Computed values

Task: estimate the r2SCAN meta-GGA result for Rb<sub>4</sub>SSe [P4/mmm, no. 123] (ε<sub>biax</sub> = +0.5% in the (001) plane).
Answer: lattice constant a 5.617 Å, lattice constant c 7.890 Å, density 3.021 g/cm³, mean distance to the nearest neighbour 3.411 Å, shortest distance from Rb to its first shell of neighbours 3.401 Å and longest distance from Rb to its first shell of neighbours 4.054 Å

Task: estimate the PET-OMAD-S (machine-learned potential) result for Si5C [P-6m2] (-2% uniaxial strain along [1-100]) (remark: without LO-TO splitting).
Answer: highest zone-center phonon frequency 724 cm-1

Task: estimate the MACE-MPA-0+D3(BJ) (machine-learned potential) result for YHS2 [Pmn21].
Answer: formation energy -1.49 eV/atom

Q: What does PBEsol+SOC give for scheelite-type gadolinium orthovanadate?
A: The net magnetic moment is 1.16 μB/atom.

Q: What does DFT (PBEsol) give for CaZnTa2N2O4 [I-42m] (remark: doubtful: the cell and its end members may not have kept one structure)?
A: The energy of mixing from CaTaNO2 and ZnTaNO2 in the I4/mcm structure is -4.853 meV/atom.

Q: What does HSE06+BSE give for theta-aluminium oxide [C2/m, no. 12] (+1.6% strain applied along the [100] axis)?
A: The refractive index at 589 nm with excitons is 1.792.
Measurements on unstrained Al2O3 (sapphire, R-3c) find a refractive index of 1.76 (birefringent).

Q: What does DFT (PBEsol) give for YNiGa2Al4 [P4/mmm]?
A: The lowest optical phonon at the zone centre (negative if imaginary) is 56.13 cm⁻¹.

Task: estimate the DFT-LDA result for Ga<sub>2</sub>MnO<sub>2</sub>S<sub>2</sub> [C2, no. 5] (remark: not the ground state).
Answer: net magnetic moment 0.71 μB/atom